Calculated properties

[GGA-PBEsol] hexagonal K₅AgTe₃ (P6̄2m): density = 2.974 g/cm³, mean distance to the nearest neighbour = 3.120 Å, lattice constant a = 9.387 Å, lattice constant c = 5.021 Å, mean distance from the Te site to its first shell of neighbours = 2.740 Å
[GGA-PBE] tetragonal RuCoIrSi₆ (I4mm): density = 6.619 g/cm³, mean distance to the nearest neighbour = 2.383 Å, lattice constant a = 3.828 Å, lattice constant c = 17.83 Å, mean distance from the Ir site to its 8 nearest neighbours = 2.482 Å
[GGA-PBEsol] cubic Li₃As (Pm3̄m): density = 2.612 g/cm³, mean distance to the nearest neighbour = 2.781 Å, lattice constant a = 3.933 Å, mean distance from the Li site to its 12 nearest neighbours = 2.781 Å [observed: Li3As (Na3As type, P63/mmc): density 2.42 g/cm³]
[GGA-PBEsol] SbBP2 (P-4m2): density = 4.574 g/cm³, mean distance to the nearest neighbour = 2.186 Å, lattice constant a = 3.096 Å, lattice constant c = 7.368 Å, mean distance from the Sb site to its 4 nearest neighbours = 2.977 Å
[r²SCAN] monoclinic Y₃Sc₂InN₆ (Cm): density = 5.782 g/cm³, mean distance to the nearest neighbour = 2.312 Å, lattice constant a = 14.72 Å, lattice constant b = 3.345 Å, lattice constant c = 6.650 Å, β of the conventional cell = 103.0 °
[GGA-PBEsol] rhombohedral Sn₂C₃ (R3m): density = 6.490 g/cm³, mean distance to the nearest neighbour = 1.938 Å, lattice constant a = 3.116 Å, lattice constant c = 49.93 Å, mean distance from the Sn site to its first shell of neighbours = 2.106 Å
[GGA-PBE] fluorite-type PtAl₂: density = 7.848 g/cm³, mean distance to the nearest neighbour = 2.577 Å, lattice constant a = 5.951 Å, mean distance from the Al site to its 4 nearest neighbours = 2.577 Å [observed: density 7.963 g/cm³ (X-ray), a = 5.91 Å (fluorite, 298 K)]
[rev-vdW-DF2] trigonal SnMoSe₄ (P3m1): density = 6.274 g/cm³, mean distance to the nearest neighbour = 2.642 Å, lattice constant a = 3.628 Å, lattice constant c = 12.32 Å, mean distance from the Se site to its 3 nearest neighbours = 2.642 Å